DFT results

## conversion of adsorbed Ru(cymene)(chd) into adsorbed Ru(cyclo[C(C(CH3)2)CHCHC(CH3)CHCH])(chd) and adsorbed H on Ru(0001) precovered with 5.7 CO per square nanometre, 1.59 nm² cell, chd: 1,3-cyclohexadiene, cymene: p-cymene
r2SCAN+rVV10//rev-vdW-DF2 results
remark: the same calculation in rev-vdW-DF2 missed its lab check on clean surfaces' barriers; any barrier to entering the layer is left out
saddle-point energy with respect to the gaseous reactant: -2.01 eV

## breakup of surface-bound Mo(CH2CHCH2)4 into adsorbed Mo(CH2CHCH2)3 and CH2CHCH2 fragments on the (110) face of molybdenum already carrying 9.1 NH per square nanometer, simulation cell of 1.75 nm² in the surface plane
rev-vdW-DF2 results
remark: this method missed its lab check on clean surfaces' barriers; the layer has a lower arrangement that the search missed; any barrier to entering the layer is left out
saddle-point energy with respect to the gaseous reactant: -0.78 eV